Calculated properties

compound & case & theory & remark & result \\
\hline
aqueous equilibrium HP2O7³⁻ ⇌ P2O7⁴⁻ + H⁺ & ligand, in any protonation state: pyrophosphate & LC-ωPBE-D3(BJ)/SMD//B3LYP-D4 with no outer waters and a literature proton hydration energy & the same calculation in ωB97M-V/SMD missed its lab check; the method's mean absolute error on like measurements is 3.8 log units & acid ionization constant (pK_a) at 25 °C 16.3 \\
reaction [SnF$_3$(OH)(H$_2$O)$_2$](aq) ⇌ [SnF$_3$(OH)$_2$(H$_2$O)]⁻(aq) + H⁺(aq) & - & PBE0-D3(BJ)/SMD//B3LYP-D4 with no outer waters and a literature proton hydration energy & the same calculation in ωB97M-V/SMD missed its lab check; the method's mean absolute error on like measurements is 4.1 log units & acid ionization constant (pK_a) at 25 °C 1.6 \\
reaction [PtCl(OH)$_3$(H$_2$O)$_2$](aq) ⇌ [PtCl(OH)$_4$(H$_2$O)]⁻(aq) + H⁺(aq) & - & r²SCAN-D4/SMD//B3LYP-D4 with 12 explicit outer waters & the same calculation in ωB97M-V/SMD missed its lab check; the method's mean absolute error on like measurements is 2.6 log units & acid ionization constant (pK_a) at 25 °C 5.2 \\
the aqueous equilibrium [Si(C6H5O2)(OH)3] ⇌ [Si(C6H4O2)(OH)3]⁻ + H⁺ & ligand, in any protonation state: catecholate & r²SCAN-D4/SMD//B3LYP-D4 with no outer waters and a literature proton hydration energy & the same calculation in ωB97M-V/SMD missed its lab check; the method's mean absolute error on like measurements is 4.0 log units & acid ionization constant (pK_a) at 25 °C 4.1 \\
acid ionization of [TiF(OH)$_3$(H$_2$O)$_2$] to [TiF(OH)$_4$]⁻ and H⁺ with loss of H$_2$O in aqueous solution & - & PBE0-D3(BJ)/SMD//B3LYP-D4 with no outer waters and a literature proton hydration energy & the same calculation in ωB97M-V/SMD missed its lab check; the method's mean absolute error on like measurements is 4.1 log units & acid ionization constant (pK_a) at 25 °C 6.7 \\
the aqueous equilibrium [CeCl(H2O)7]²⁺ ⇌ [CeCl(OH)(H2O)6]⁺ + H⁺ & - & ωB97M-V/C-PCM//B3LYP-D4 with no outer waters and a literature proton hydration energy & the same calculation in ωB97M-V/SMD missed its lab check & acid ionization constant (pK_a) at 25 °C 2.7 \\
reaction [Co(C$_2$H$_7$O$_7$P$_2$)(H$_2$O)$_4$]⁺(aq) ⇌ [Co(C$_2$H$_6$O$_7$P$_2$)(H$_2$O)$_4$](aq) + H⁺(aq) & ligand, in any protonation state: 1-hydroxyethane-1,1-diphosphonate & PBE0-D3(BJ)/SMD//B3LYP-D4 with 12 explicit outer waters & the same calculation in ωB97M-V/SMD missed its lab check; the method's mean absolute error on like measurements is 2.2 log units & acid ionization constant (pK_a) at 25 °C -1.2 \\
the aqueous equilibrium [Ni(C2H3O2)(H2O)5]⁺ ⇌ [Ni(C2H3O2)(OH)(H2O)4] + H⁺ & ligand, in any protonation state: acetate & PBE0-D3(BJ)/SMD//B3LYP-D4 with 12 explicit outer waters & the same calculation in ωB97M-V/SMD missed its lab check; the method's mean absolute error on like measurements is 2.2 log units & acid ionization constant (pK_a) at 25 °C 6.9 \\
reaction [Cr(HO$_2$)$_2$(H$_2$O)$_4$]⁺(aq) ⇌ [Cr(HO$_2$)$_2$(OH)(H$_2$O)$_3$](aq) + H⁺(aq) & ligand, in any protonation state: peroxide & PBE0-D3(BJ)/SMD//B3LYP-D4 with no outer waters and a literature proton hydration energy & the same calculation in ωB97M-V/SMD missed its lab check; the method's mean absolute error on like measurements is 4.1 log units & acid ionization constant (pK_a) at 25 °C 6.0 \\
the aqueous equilibrium [Ru(H2O)6]²⁺ ⇌ [Ru(OH)(H2O)5]⁺ + H⁺ & - & ωB97M-V/SMD//B3LYP-D4 with 12 explicit outer waters plus a DLPNO-CCSD(T) correction found without them & the same calculation in ωB97M-V/SMD missed its lab check; the method's mean absolute error on like measurements is 1.9 log units; a structure keeps a stray imaginary mode & acid ionization constant (pK_a) at 25 °C 8.4 \\
reaction [Sn(OH)$_2$(H$_2$O)](aq) ⇌ [Sn(OH)$_3$]⁻(aq) + H⁺(aq) & - & ωB97M-V/SMD//B3LYP-D4 with 12 explicit outer waters & this method missed its lab check; the method's mean absolute error on like measurements is 1.6 log units & acid ionization constant (pK_a) at 25 °C 7.1; Δ$_r$G° at 25 °C 40.4 kJ/mol \\
reaction [Si(OH)$_4$](aq) ⇌ [SiO(OH)$_3$]⁻(aq) + H⁺(aq) & - & ωB97M-V/SMD//B3LYP-D4 with 12 explicit outer waters & this method missed its lab check; the method's mean absolute error on like measurements is 1.6 log units & acid ionization constant (pK_a) at 25 °C 8.6; Δ$_r$G° at 25 °C 49.3 kJ/mol \\
proton dissociation step [Co(C$_6$H$_5$N$_3$)(H$_2$O)$_5$]^2+ <=> [Co(C$_6$H$_4$N$_3$)(H$_2$O)$_5$]^+ + H^+ in water & ligand, in any protonation state: benzotriazole & PBE0-D3(BJ)/SMD//B3LYP-D4 with 12 explicit outer waters & the same calculation in ωB97M-V/SMD missed its lab check; the method's mean absolute error on like measurements is 2.2 log units & acid ionization constant (pK_a) at 25 °C 3.5 \\
the aqueous equilibrium [WO(OH)2(H2O)3]²⁺ ⇌ [WO2(OH)(H2O)3]⁺ + H⁺ & - & r²SCAN-D4/SMD//B3LYP-D4 with 12 explicit outer waters & the same calculation in ωB97M-V/SMD missed its lab check; the method's mean absolute error on like measurements is 2.6 log units & acid ionization constant (pK_a) at 25 °C -6.1 \\
reaction [Ru(OH)$_3$(H$_2$O)$_3$]⁺(aq) ⇌ [Ru(OH)$_4$(H$_2$O)$_2$](aq) + H⁺(aq) & - & PBE0-D3(BJ)/SMD//B3LYP-D4 with 12 explicit outer waters & the same calculation in ωB97M-V/SMD missed its lab check; the method's mean absolute error on like measurements is 2.2 log units & acid ionization constant (pK_a) at 25 °C 1.5 \\
reaction [Zn(NH$_3$)$_2$(H$_2$O)$_4$]²⁺ ⇌ [Zn(NH$_3$)$_2$(OH)(H$_2$O)$_2$]⁺ + H$_2$O + H⁺ in aqueous solution & - & ωB97M-V/SMD//B3LYP-D4 with no outer waters and a literature proton hydration energy & this method missed its lab check; the method's mean absolute error on like measurements is 4.1 log units & acid ionization constant (pK_a) at 25 °C 5.5; Δ$_r$G° at 25 °C 31.6 kJ/mol \\
reaction [Ti(C$_6$H$_4$O$_2$)(OH)$_2$(H$_2$O)$_2$](aq) ⇌ [Ti(C$_6$H$_4$O$_2$)(OH)$_3$(H$_2$O)]⁻(aq) + H⁺(aq) & ligand, in any protonation state: catecholate & LC-ωPBE-D3(BJ)/SMD//B3LYP-D4 with no outer waters and a literature proton hydration energy & the same calculation in ωB97M-V/SMD missed its lab check; the method's mean absolute error on like measurements is 4.1 log units & acid ionization constant (pK_a) at 25 °C 5.8 \\
the aqueous equilibrium [NbO(OH)3(H2O)2] ⇌ [NbO(OH)4(H2O)]⁻ + H⁺ & - & LC-ωPBE-D3(BJ)/SMD//B3LYP-D4 with no outer waters and a literature proton hydration energy & the same calculation in ωB97M-V/SMD missed its lab check; the method's mean absolute error on like measurements is 4.1 log units & acid ionization constant (pK_a) at 25 °C 8.7 \\
reaction [Ru(HO$_2$)(OH)$_3$(H$_2$O)$_2$](aq) ⇌ [Ru(HO$_2$)(OH)$_4$(H$_2$O)]⁻(aq) + H⁺(aq) & ligand, in any protonation state: peroxide & r²SCAN-D4/SMD//B3LYP-D4 with 12 explicit outer waters & the same calculation in ωB97M-V/SMD missed its lab check; the method's mean absolute error on like measurements is 2.6 log units & acid ionization constant (pK_a) at 25 °C 4.1 \\
formation of neutral [Ru(C$_4$H$_3$O$_6$)(H$_2$O)$_3$] plus H$_2$O and H⁺ from the [Ru(C$_4$H$_4$O$_6$)(H$_2$O)$_4$]⁺ cation in water & ligand, in any protonation state: L-tartrate & PBE0-D3(BJ)/SMD//B3LYP-D4 with no outer waters and a literature proton hydration energy & the same calculation in ωB97M-V/SMD missed its lab check; the method's mean absolute error on like measurements is 4.1 log units & acid ionization constant (pK_a) at 25 °C -2.2 \\
reaction [In(C$_2$H$_6$O$_7$P$_2$)(OH)(H$_2$O)$_3$](aq) ⇌ [In(C$_2$H$_5$O$_7$P$_2$)(OH)(H$_2$O)$_3$]⁻(aq) + H⁺(aq) & ligand, in any protonation state: 1-hydroxyethane-1,1-diphosphonate & LC-ωPBE-D3(BJ)/SMD//B3LYP-D4 with no outer waters and a literature proton hydration energy & the same calculation in ωB97M-V/SMD missed its lab check; the method's mean absolute error on like measurements is 4.1 log units & acid ionization constant (pK_a) at 25 °C 3.3 \\
the aqueous equilibrium [RuF(H2O)5]²⁺ ⇌ [RuF(OH)(H2O)4]⁺ + H⁺ & - & PBE0-D3(BJ)/SMD//B3LYP-D4 with no outer waters and a literature proton hydration energy & the same calculation in ωB97M-V/SMD missed its lab check; the method's mean absolute error on like measurements is 4.1 log units & acid ionization constant (pK_a) at 25 °C -0.9 \\
the aqueous equilibrium [YF3(H2O)4] ⇌ [YF3(OH)(H2O)2]⁻ + H2O + H⁺ & - & LC-ωPBE-D3(BJ)/SMD//B3LYP-D4 with no outer waters and a literature proton hydration energy & the same calculation in ωB97M-V/SMD missed its lab check; the method's mean absolute error on like measurements is 4.1 log units & acid ionization constant (pK_a) at 25 °C 11.9 \\
[Cr(NH$_3$)(H$_2$O)$_5$]³⁺(aq) ⇌ [Cr(NH$_3$)(OH)(H$_2$O)$_4$]²⁺(aq) + H⁺(aq) & - & ωB97M-V/SMD//B3LYP-D4 with no outer waters and a literature proton hydration energy & this method missed its lab check; the method's mean absolute error on like measurements is 4.1 log units & acid ionization constant (pK_a) at 25 °C -4.4; Δ$_r$G° at 25 °C -25.3 kJ/mol \\
reaction [Ge(H$_3$SiO$_4$)(OH)$_3$] + H$_2$O ⇌ [Ge(H$_3$SiO$_4$)(OH)$_4$]⁻ + H⁺ in aqueous solution & ligand, in any protonation state: silicate & ωB97M-V/SMD//B3LYP-D4 with no outer waters and a literature proton hydration energy & this method missed its lab check; the method's mean absolute error on like measurements is 4.1 log units & acid ionization constant (pK_a) at 25 °C 6.5; Δ$_r$G° at 25 °C 37.4 kJ/mol \\
acid ionization of [Al(OH)$_3$(H$_2$O)$_2$] to [Al(OH)$_4$]⁻ and H⁺ with loss of H$_2$O in aqueous solution & - & ωB97M-V/C-PCM//B3LYP-D4 with no outer waters and a literature proton hydration energy & the same calculation in ωB97M-V/SMD missed its lab check & acid ionization constant (pK_a) at 25 °C 1.0 \\
the aqueous equilibrium [Ag(H2O)4]⁺ ⇌ [Ag(OH)(H2O)] + 2 H2O + H⁺ & - & r²SCAN-D4/SMD//B3LYP-D4 with 12 explicit outer waters & the same calculation in ωB97M-V/SMD missed its lab check; the method's mean absolute error on like measurements is 2.6 log units & acid ionization constant (pK_a) at 25 °C 9.1 \\
formation of neutral [Ce(C$_3$H$_2$O$_4$)(OH)(H$_2$O)$_6$] plus H$_2$O and H⁺ from the [Ce(C$_3$H$_2$O$_4$)(H$_2$O)$_8$]⁺ cation in water & ligand, in any protonation state: malonate & PBE0-D3(BJ)/SMD//B3LYP-D4 with no outer waters and a literature proton hydration energy & the same calculation in ωB97M-V/SMD missed its lab check; the method's mean absolute error on like measurements is 4.1 log units & acid ionization constant (pK_a) at 25 °C 11.4 \\
reaction [Cu(HO$_2$)(H$_2$O)$_4$]⁺(aq) ⇌ [Cu(HO$_2$)(OH)(H$_2$O)$_3$](aq) + H⁺(aq) & ligand, in any protonation state: peroxide & PBE0-D3(BJ)/SMD//B3LYP-D4 with no outer waters and a literature proton hydration energy & the same calculation in ωB97M-V/SMD missed its lab check; the method's mean absolute error on like measurements is 4.1 log units & acid ionization constant (pK_a) at 25 °C 9.8 \\
aqueous equilibrium [CoCl5(H2O)]²⁻ ⇌ [CoCl5(OH)]³⁻ + H⁺ & - & r²SCAN-D4/SMD//B3LYP-D4 with 12 explicit outer waters & the same calculation in ωB97M-V/SMD missed its lab check; the method's mean absolute error on like measurements is 2.6 log units; a species may have a lower form; a closed shell was kept, though an open one is lower; a species often fell apart among outer waters & acid ionization constant (pK_a) at 25 °C 6.6 \\
the aqueous equilibrium [Bi(OH)(H2O)5]²⁺ ⇌ [Bi(OH)2(H2O)4]⁺ + H⁺ & - & r²SCAN-D4/SMD//B3LYP-D4 with no outer waters and a literature proton hydration energy & the same calculation in ωB97M-V/SMD missed its lab check; the method's mean absolute error on like measurements is 4.0 log units & acid ionization constant (pK_a) at 25 °C 2.0 \\
the aqueous equilibrium [NbOF2(OH)(H2O)2] ⇌ [NbOF2(OH)2(H2O)]⁻ + H⁺ & - & ωB97M-V/SMD//B3LYP-D4 with 12 explicit outer waters & this method missed its lab check; the method's mean absolute error on like measurements is 1.6 log units & acid ionization constant (pK_a) at 25 °C 3.9; Δ$_r$G° at 25 °C 22.1 kJ/mol \\